Calculated properties

[r²SCAN+rVV10] non-crystalline SiO2 with 4.1 surface OH groups per square nanometer, reaction O-H* + HfCl4 → O-HfCl3* + HCl at a full inhibitor layer of butylphosphonic acid (bound by BuPO3H2 + OH* → PC4H10O3* + H2O; 3.4 per nm²), simulation cell cross-section 1.45 nm² (remark: not checked against measurements; an unconfirmed saddle; one patch of a glass that a learned potential made; the slab has a lower form): transition-state energy (relative to the separated reactants) = 0.52 eV, activation barrier (from the adsorbed state) = 2.53 eV, shift of the transition-state energy by the inhibitor (inhibited less uninhibited surface, each at its best site) = 1.25 eV
[optB88-vdW//r²SCAN+rVV10] amorphous Al2O3 with 7.2 OH per nm², reaction O-H* + MoCp2H2 → O-MoH2(C5H5)* + CpH (MoCp2H2 = bis(cyclopentadienyl)dihydridomolybdenum) at a full inhibitor layer of bis(dimethylamino)dimethylsilane (bound by SiMe2(NMe2)2 + H* → SiC4H12N* + C2H7N; 1.8 per nm²), less one molecule per cell,, 1.11 nm² cell (remark: not checked against measurements; one patch of a glass that a learned potential made; the slab has a lower form): transition-state energy (relative to the separated reactants) = 0.59 eV, activation barrier (from the adsorbed state) = 1.88 eV, shift of the transition-state energy by the inhibitor (inhibited less uninhibited surface, each at its best site) = 0.27 eV, reaction energy (from the separated reactants to the adsorbed products) = -0.06 eV, reaction energy (from the separated reactants to the separated products) = 0.49 eV
[r²SCAN+rVV10] clean Cu(111), reaction Hf(NMe2)4 → C8H23HfN4* + H* (by C-H scission; Hf(NMe2)4 = tetrakis(dimethylamido)hafnium) at a full inhibitor layer of butanethiol (bound by BuSH → C4H9S* + ½ H2; 6.1 per nm²), simulation cell cross-section 1.48 nm² (remark: not checked against measurements; a surface atom is drawn up, over an unknown barrier; from a constrained structure, not a true saddle): transition-state energy (relative to the separated reactants) = 3.42 eV, activation barrier (from the adsorbed state) = 3.89 eV
[rev-vdW-DF2 on r²SCAN+rVV10 geometries] a-GeS2, reaction Ge-S + H2O → Ge-OH + H-S of one molecule with one Ge-S bond, attack at the Ge of one GeS4 unit, 2.23 Å bond taken as typical, leaving S shared by 2 Ge with a bridging angle of 109° (remark: barely checked against measurements; a learned potential made the glass; probably about 0.2 eV too low, to judge by coupled cluster on molecules): transition-state energy (relative to the free gas and the empty glass) = 0.77 eV
[optB88-vdW//r²SCAN+rVV10] native-oxide model for ruthenium consisting of a disordered RuO2 layer on Ru(0001) with 3.8 OH per square nanometre, reaction O-H* + RuO4 → O-RuO3(OH)*, simulation cell cross-section 1.57 nm² (remark: r2SCAN+rVV10 missed its lab check on barriers; its electronic state is in doubt; one patch of a glass that a learned potential made): transition-state energy (relative to the separated reactants) = -1.10 eV
[PBE0-D3(BJ) on r²SCAN+rVV10 geometries] amorphous Si40O40N18C10H14 cell representing SiOCN with 11 at.% H, reaction Si-C + HF → Si-F + H-C of one molecule with one Si-C bond, at one 1.84 Å bond picked for a low transition state, with the attacked Si bonded to 2 O, 1 N and 1 C, and the leaving C to 4 Si at angles of 96°, 103° and 119° to the bond (remark: barely checked against measurements; the glass is a bond-switching model; other bonds change too; probably about 0.2 eV too low, to judge by coupled cluster on molecules; the highest of 2 saddles; the H passes by way of another atom; a higher saddle may lie on the way): transition-state energy (relative to the free gas and the empty glass) = 1.00 eV, activation barrier (from the molecule's lowest state beside the bond) = 1.49 eV
[rev-vdW-DF2//r²SCAN+rVV10] hydroxylated m-ZrO2(-111) slab carrying 4.5 bridging OH per nm², reaction O-[C3H9Si]* + Hf(NMe2)4 → O-Hf(NMe2)3* + [C3H9Si]NMe2 (Hf(NMe2)4 = tetrakis(dimethylamido)hafnium) at a full inhibitor layer of (dimethylamino)trimethylsilane (bound by SiMe3(NMe2) + H* → SiC3H9* + C2H7N; 3.0 per nm²), simulation cell cross-section 1.33 nm² (remark: not checked against measurements; from a constrained structure, not a true saddle): transition-state energy (relative to the separated reactants) = 3.76 eV, activation barrier (from the adsorbed state) = 4.38 eV
[optB88-vdW//r²SCAN+rVV10] TiN(100) (clean surface), reaction [C4H10O3P]* + Mo(PhEt)2 → [C4H10O3P]Mo(PhEt)* + PhEt (Mo(PhEt)2 = bis(ethylbenzene)molybdenum) at a full inhibitor layer of butylphosphonic acid (bound by BuPO3H2 → PC4H10O3* + ½ H2; 5.6 per nm²), simulation cell cross-section 1.78 nm² (remark: not checked against measurements; from a constrained structure, not a true saddle): transition-state energy (relative to the separated reactants) = 8.01 eV, activation barrier (from the adsorbed state) = 8.74 eV
[r²SCAN+rVV10] SiO2 glass with six Si atoms per OH group (represented by Si36O75H6), reaction Si-OH + H2 → Si-H + H2O of one molecule with one Si-OH bond, average of 3 typical bonds (remark: barely checked against measurements; the glass is a bond-switching model; probably about 0.2 eV too low, to judge by coupled cluster on molecules): transition-state energy (relative to the free gas and the empty glass) = 2.31 eV, activation barrier (from the molecule's lowest state beside the bond) = 2.29 eV
[PBE0-D3(BJ) on r²SCAN+rVV10 geometries] porous organosilicate glass (SiCOH) with two methyl groups to three Si (modelled as Si27C18O45H54), reaction Si-O + H2 → Si-H + H-O of one molecule with one Si-O bond, lowest found in a search over such bonds (remark: barely checked against measurements; the glass is a bond-switching model; probably about 0.2 eV too low, to judge by coupled cluster on molecules): transition-state energy (relative to the free gas and the empty glass) = 2.45 eV
[r²SCAN+rVV10] Si(111) with one H on each top Si atom, etch step (*Si)SiBr3 + Br(g) → *Si• + SiBr4(g) (Br• breaking the last Si-Si back bond), 1.15 nm^2 surface supercell (remark: this method missed its lab check on barriers; a barrierless path may exist; its electronic state is in doubt; semilocal DFT tends to lower or remove radicals' barriers; without the halogen atom's spin-orbit coupling): transition-state energy (relative to the separated reactants) = 0.04 eV
[HSE06-D3(BJ)//r²SCAN+rVV10] amorphous HfO2 with 6.7 F per nm², reaction F* + BuSH → SBu* + HF (BuSH = butanethiol), 1.19 nm² cell (remark: r2SCAN+rVV10 missed its lab check on barriers; one patch of a glass that a learned potential made; the slab has a lower form): transition-state energy (relative to the separated reactants) = -0.13 eV
[r²SCAN+rVV10] clean (001) surface of C54-TiSi2, reaction MoO2Cl2 → MoO2Cl* + Cl* at a full inhibitor layer of acetic acid (bound by AcOH → C2H3O2* + H*; 3.2 per nm²), less one molecule per cell,, simulation cell cross-section 1.57 nm² (remark: not checked against measurements; the slab has a lower form): transition-state energy (relative to the separated reactants) = -3.14 eV, reaction energy (from the separated reactants to the adsorbed products) = -3.47 eV
[rev-vdW-DF2//r²SCAN+rVV10] amorphous Si3N4 surface with 4.3 NH2 nm⁻² and 4.3 NH nm⁻², reaction [C3H6Cl2Si]H* + RuO4 → [C3H6Cl2Si]ORuO2(OH)* at a full inhibitor layer of trichloro(propyl)silane (bound by Si(nPr)Cl3 + H* → SiC3H7Cl2* + HCl; 2.6 per nm²), simulation cell cross-section 1.16 nm² (remark: not checked against measurements; its edge-sharing tetrahedra may be unusually reactive; one patch of a glass that a learned potential made; the slab has a lower form): transition-state energy (relative to the separated reactants) = 0.78 eV, activation barrier (from the adsorbed state) = 1.13 eV, reaction energy (from the separated reactants to the adsorbed products) = -0.63 eV
[PBE0-D3(BJ) on r²SCAN+rVV10 geometries] a-Ga2O3, reaction Ga-O + H2O → Ga-OH + H-O of one molecule with one Ga-O bond, single typical site: bond length 1.84 Å, Ga under attack with 4 O neighbors, departing O with 3 Ga neighbors and angles to the bond of 114° and 114° (remark: barely checked against measurements; a learned potential made the glass; other bonds change too; probably about 0.2 eV too low, to judge by coupled cluster on molecules; the search is unsure in glasses with a metal; the attacked bond doesn't fully break): transition-state energy (relative to the free gas and the empty glass) = 1.98 eV, activation barrier (from the molecule's lowest state beside the bond) = 1.44 eV
[optB88-vdW//r²SCAN+rVV10] bare W(110), reaction [C5H7O2]* + MoOCl4 → Cl* + [C5H7O2]MoOCl3* at a full inhibitor layer of acetylacetone (enol) (bound by Hacac → C5H7O2* + ½ H2; 2.7 per nm²), 1.48 nm² cell (remark: not checked against measurements; other bonds change too; the top may be a constrained point on the way into the layer): transition-state energy (relative to the separated reactants) = -0.94 eV
[optB88-vdW//r²SCAN+rVV10] clean Ru(0001), reaction Hf(NMe2)4 → C8H23HfN4* + H* (by C-H scission; Hf(NMe2)4 = tetrakis(dimethylamido)hafnium) at a full inhibitor layer of CF3COOH (bound by CF3COOH → C2O2F3* + ½ H2; 6.3 per nm²), simulation cell cross-section 1.57 nm² (remark: not checked against measurements; a higher saddle may lie on the way; other bonds change too; the inhibitors move aside, over an unknown barrier): transition-state energy (relative to the separated reactants) = 2.36 eV, shift of the transition-state energy by the inhibitor (inhibited less uninhibited surface, each at its best site) = 5.08 eV
[r²SCAN+rVV10] fluorosilicate glass (SiOF) with 7% F (modelled as Si36F8O68), reaction Si-F + H2 → Si-H + HF of one molecule with one Si-F bond, mean over 3 typical bonds (remark: barely checked against measurements; the glass is a bond-switching model; probably about 0.2 eV too low, to judge by coupled cluster on molecules): transition-state energy (relative to the free gas and the empty glass) = 2.57 eV, activation barrier (from the molecule's lowest state beside the bond) = 2.68 eV
[PBE0-D3(BJ) on r²SCAN+rVV10 geometries] borosilicate glass (BSG) with 4 B atoms per 15 Si atoms (Si30B8O72 cell), reaction B-O + H2O → B-OH + H-O of one molecule with one B-O bond, one typical site, d(B–O) = 1.37 Å, ∠B–O–Si = 130°, attacked B coordination 3 O, leaving O coordination 1 B + 1 Si (remark: barely checked against measurements; the glass is a bond-switching model; probably about 0.2 eV too low, to judge by coupled cluster on molecules): transition-state energy (relative to the free gas and the empty glass) = 0.87 eV
[HSE06-D3(BJ)//r²SCAN+rVV10] Mo native oxide, modeled as a-MoO3 with 4.1 OH/nm², reaction O-H* + Mo(NtBu)2(NMe2)2 → O-Mo(NtBu)(NHtBu)(NMe2)2* (Mo(NtBu)2(NMe2)2 = bis(tert-butylimido)bis(dimethylamido)molybdenum), simulation cell cross-section 1.46 nm² (remark: r2SCAN+rVV10 missed its lab check on barriers; a lower path may exist; one patch of a glass that a learned potential made): transition-state energy (relative to the separated reactants) = -1.23 eV
[r²SCAN+rVV10] clean Mo(110), reaction HfCl4 → HfCl3* + Cl* at a full inhibitor layer of ethanol (bound by EtOH → C2H5O* + ½ H2; 5.9 per nm²), less one molecule per cell,, simulation cell cross-section 1.54 nm² (remark: not checked against measurements; from a constrained structure, not a true saddle; the inhibitors move aside, over an unknown barrier; the reference layer relaxed to a lower form; the top may be a constrained point on the way into the layer): transition-state energy (relative to the separated reactants) = 0.13 eV, shift of the transition-state energy by the inhibitor (inhibited less uninhibited surface, each at its best site) = 3.31 eV
[ωB97M-V//r²SCAN+rVV10] non-crystalline Ta2O5 with 4.7 surface OH groups per square nanometer, reaction MoOCl4 → MoOCl3* + Cl* (with one of the surface's O pulled off it and onto the Mo), simulation cell cross-section 1.27 nm² (remark: r2SCAN+rVV10 missed its lab check on barriers; a lower path may exist; one patch of a glass that a learned potential made; the slab has a lower form): transition-state energy (relative to the separated reactants) = -1.32 eV
[PBE0-D3(BJ) on r²SCAN+rVV10 geometries] phosphosilicate glass with one P to eight Si (modelled as Si32P4O74), reaction Si-O + HF → Si-F + H-O of one molecule with one Si-O bond, lowest found in a search over such bonds (remark: barely checked against measurements; the glass is a bond-switching model; probably about 0.2 eV too low, to judge by coupled cluster on molecules; the molecule may have easier ways to react): transition-state energy (relative to the free gas and the empty glass) = 0.56 eV
[rev-vdW-DF2//r²SCAN+rVV10] clean Pt(111), reaction Ru(tmm)(CO)3 → C7H5O3Ru* + H* (by C-H scission; Ru(tmm)(CO)3 = tricarbonyl(trimethylenemethane)ruthenium) at a full inhibitor layer of (dimethylamino)trimethylsilane (bound by SiMe3(NMe2) → SiC5H14N* + ½ H2; 1.8 per nm²), simulation cell cross-section 1.67 nm² (remark: not checked against measurements; the inhibitors move aside, over an unknown barrier): transition-state energy (relative to the separated reactants) = 1.26 eV, activation barrier (from the adsorbed state) = 1.70 eV, shift of the transition-state energy by the inhibitor (inhibited less uninhibited surface, each at its best site) = 3.59 eV